## CHCHCCH* → C2H2* + CHC* on Hf/N-terminated HfN(100)
harmonic transition-state theory on rev-vdW-DF2 results
remark: this method missed its lab check on barriers
log10 k_fwd (s⁻¹) at 200 °C: -0.3
log10 k_fwd (s⁻¹) at 300 °C: 2.1
log10 k_fwd (s⁻¹) at 400 °C: 3.8
log10 of the reverse reaction rate per site in s⁻¹ at unit coverages and 300 °C: 7.3

## Langmuir–Hinshelwood step NH3* + Br* → NH2* + HBr* on the (321) surface of Mo precovered with 6.3 Br per nm², surface cell area 1.11 nm²
harmonic transition-state theory on rev-vdW-DF2 results
remark: this method missed its lab check on clean surfaces' barriers; the layer rearranges into a higher form than its reference, and a lower one may exist
log10 of the forward rate constant in site⁻¹ s⁻¹ at 200 °C and unit coverages: -3.7
log10 of the forward rate constant in site⁻¹ s⁻¹ at 300 °C and unit coverages: -0.8
log10 of the forward rate constant in site⁻¹ s⁻¹ at 400 °C and unit coverages: 1.2

## reaction RhO(hfac)* → Rh(hfac)* + O* on Rh(100), hfac: hexafluoroacetylacetonate
harmonic transition-state theory on optB88-vdW//rev-vdW-DF2 results
remark: the same calculation in rev-vdW-DF2 missed its lab check on barriers
log10 k_fwd (s⁻¹) at 200 °C: 8.1
log10 k_fwd (s⁻¹) at 300 °C: 9.0
log10 k_fwd (s⁻¹) at 400 °C: 9.7

## reaction Ru(Me-amd)2(CO)2* → Ru(CH3NC(CH3)NCH2)(Me-amd)(CO)2* + H* on Al-terminated RuAl(100) precovered with 22.3 Ru per nm², 1.61 nm² cell, Me-amd: N,N'-dimethylacetamidinate
harmonic transition-state theory on r2SCAN+rVV10//rev-vdW-DF2 results
remark: the same calculation in rev-vdW-DF2 missed its lab check on clean surfaces' barriers; may include the slab's own magnetism; an adsorbed state may be short-lived; the search may have missed a lower arrangement of the layer; may be too fast, as any rise to the separated fragments isn't counted
log10 k_fwd (s⁻¹) at 200 °C: 9.1
log10 k_fwd (s⁻¹) at 300 °C: 9.8
log10 k_fwd (s⁻¹) at 400 °C: 10.4

## reaction Al(CH3)(Cp)* → Al(Cp)* + CH3* on Al/Cu-terminated θ-CuAl2(101)
harmonic transition-state theory on r2SCAN+rVV10//rev-vdW-DF2 results
remark: the same calculation in rev-vdW-DF2 missed its lab check on barriers
log10 k_fwd (s⁻¹) at 200 °C: 6.2
log10 k_fwd (s⁻¹) at 300 °C: 7.2
log10 k_fwd (s⁻¹) at 400 °C: 7.9
log10 of the reverse reaction rate per site in s⁻¹ at unit coverages and 300 °C: 6.2

## the reaction Ru(CH3C(CH)CHC(CH2)CH3)* → Ru* + CH3C(CH)CHC(CH2)CH3* on Ru(10-15) precovered with 13.3 O per nm², 1.35 nm² cell
harmonic transition-state theory on rev-vdW-DF2 results
remark: this method missed its lab check on clean surfaces' barriers; the layer rearranges into a higher form than its reference, and a lower one may exist; the search may have missed a lower arrangement of the layer
log10 k_fwd (s⁻¹) at 200 °C: -39.2
log10 k_fwd (s⁻¹) at 300 °C: -30.1
log10 k_fwd (s⁻¹) at 400 °C: -23.6
log10 of the reverse reaction rate per site in s⁻¹ at unit coverages and 300 °C: -24.2

## elementary step Ir(cyclo[CH2CH2CHCHCH2CHCHCH])(ads) → Ir(ads) + cyclo[CH2CH2CHCHCH2CHCHCH](ads) on the Ir(100) surface
harmonic transition-state theory on rev-vdW-DF2 results
remark: this method missed its lab check on barriers; DFT didn't follow the whole path
log10 k_fwd (s⁻¹) at 200 °C: 1.5
log10 k_fwd (s⁻¹) at 300 °C: 3.4
log10 k_fwd (s⁻¹) at 400 °C: 4.7
log10 of the reverse reaction rate per site in s⁻¹ at unit coverages and 300 °C: 2.6

## reaction Ti(CH3)2Cp2* → Ti(CH2)(CH3)Cp2* + H* on Si-terminated C54-TiSi2(111) precovered with 17.6 Ti per nm², surface cell area 1.82 nm²
harmonic transition-state theory on r2SCAN+rVV10//rev-vdW-DF2 results
remark: the same calculation in rev-vdW-DF2 missed its lab check on clean surfaces' barriers; the program warned about an electronic state; it may split as it lands; may be too fast, as any rise to the separated fragments isn't counted
log10 k_fwd (s⁻¹) at 200 °C: 10.7
log10 k_fwd (s⁻¹) at 300 °C: 11.1
log10 k_fwd (s⁻¹) at 400 °C: 11.4

## reaction SiH2I2* → SiHI2* + H* on Si-terminated CoSi2(111) precovered with 2.7 Me-amd per nm², 1.49 nm² cell, Me-amd: N,N'-dimethylacetamidinate
harmonic transition-state theory on r2SCAN+rVV10//rev-vdW-DF2 results
remark: the same calculation in rev-vdW-DF2 missed its lab check on clean surfaces' barriers; the layer has a lower arrangement that the search missed; the barrier may be too low, as DFT didn't follow the whole path
log10 k_fwd (s⁻¹) at 200 °C: 8.0
log10 k_fwd (s⁻¹) at 300 °C: 8.7
log10 k_fwd (s⁻¹) at 400 °C: 9.3
log10 of the probability of reaction per impinging gas molecule at 300 °C, provided the layer does not block it: -1.8

## reaction SiH2Cl2* → SiHCl2* + H* on Si-terminated PtSi(011) (axes b < a < c) precovered with 3.8 CH3 per nm², surface cell area 1.58 nm²
harmonic transition-state theory on optB88-vdW//rev-vdW-DF2 results
remark: the same calculation in rev-vdW-DF2 missed its lab check on clean surfaces' barriers
log10 k_fwd (s⁻¹) at 200 °C: 9.4
log10 k_fwd (s⁻¹) at 300 °C: 9.9
log10 k_fwd (s⁻¹) at 400 °C: 10.2
log10 of the reverse reaction rate per site in s⁻¹ at unit coverages and 300 °C: -0.1
log10 of the probability of reaction per impinging gas molecule at 300 °C, provided the layer does not block it: -1.5

## reaction AlH3(N(CH3)3)* → AlH2(N(CH3)3)* + H* on Al/Ni-terminated NiAl(110) precovered with 3.7 (Cp) per nm², surface cell area 1.64 nm²
harmonic transition-state theory on optB88-vdW//rev-vdW-DF2 results
remark: the same calculation in rev-vdW-DF2 missed its lab check on clean surfaces' barriers; the layer rearranges into a higher form than its reference, and a lower one may exist; may be too fast, as any rise to the separated fragments isn't counted
log10 k_fwd (s⁻¹) at 200 °C: 12.2
log10 k_fwd (s⁻¹) at 300 °C: 12.4
log10 k_fwd (s⁻¹) at 400 °C: 12.5
log10 of the probability of reaction per impinging gas molecule at 300 °C, provided the layer does not block it: 0.0

## reaction Sc(MeCp)* → Sc(cyclo[C(CH2)CHCHCHCH])* + H* on Sc/Si-terminated ScSi(010) (axes c < a < b)
harmonic transition-state theory on rev-vdW-DF2 results
remark: this method missed its lab check on barriers; the barrier may be too low, as DFT didn't follow the whole path
log10 k_fwd (s⁻¹) at 200 °C: 8.8
log10 k_fwd (s⁻¹) at 300 °C: 9.4
log10 k_fwd (s⁻¹) at 400 °C: 9.9
log10 of the reverse reaction rate per site in s⁻¹ at unit coverages and 300 °C: 6.0